Computed values

r²SCAN+rVV10 predicts that the etch step (*Si)2(*SiH)SiF + H2O2(g) → (*Si)(*SiH)SiF(OH) + *Si(OH) (H2O2 breaking the Si-Si back bond) on (2×1) Si(100) with H on every dimer atom, one each (1.18 nm² cell) has a zero-point correction to the adsorption energy before reaction of 0.05 eV and a zero-point vibrational energy correction to the reaction energy, separated reactants to product of 0.07 eV.